Simulation summary

- interstitial O near the amorphous-SiO2-on-amorphous-InGaZnO4 interface (model 2), 5.2 Å into the amorphous InGaZnO4 from interface 2, bonded to 1 O at charge +2, bonded to 1 Si + 2 Zn at charge -2: hybrid DFT (HSE06) (remark: one site in one model; a metastable level; its depth differs with its charge; this method missed its lab check) Fermi level above the amorphous InGaZnO4 VBM at which charge states -1 and -2 have equal formation energy 1.43 eV, E_c − E(-1/-2), amorphous InGaZnO4 1.20 eV, Fermi level above the amorphous SiO2 VBM at which charge states -1 and -2 have equal formation energy 2.17 eV, E_c − E(-1/-2), amorphous SiO2 5.30 eV
- C_O with added H near the a-HfO2/a-InGaZnO4 interface, 3.1 Å into the amorphous InGaZnO4 from interface 1: TASK (remark: one site in one model; a metastable level in HSE06; includes a wider rearrangement of the stack; its depth differs with its charge; the same calculation in HSE06 missed its lab check) Fermi level above the amorphous InGaZnO4 VBM at which charge states +2 and +1 have equal formation energy 1.34 eV
- N_O with added H near the a-Al2O3/a-InGaZnO4 interface, 0.2 Å into the amorphous InGaZnO4 from interface 1: hybrid DFT (HSE06) (remark: one site in one model; the glass itself may hold the carrier; the passivant doesn't stay bonded at the defect; includes a wider rearrangement of the stack; its depth differs with its charge; this method missed its lab check) Fermi level above the amorphous InGaZnO4 VBM at which charge states +5 and 0 have equal formation energy 2.05 eV